Compound & Space group & Functional & Formation energy per atom [eV atom⁻¹] \\
\hline
WBe$_{2}$C$_{2}$ & P$\bar{3}$m1, No. 164 & r²SCAN & -0.06 \\
Hf$_{3}$V$_{8}$Mn & P$\bar{4}$m2, No. 115 & GGA-PBEsol & 0.08 \\
BiVSiO$_{6}$ & P$\bar{1}$, No. 2 & r2SCAN+rVV10 & -2.30 \\
Fe$_{2}$Ni$_{3}$Zn & Cmmm, No. 65 & r²SCAN & -0.09 \\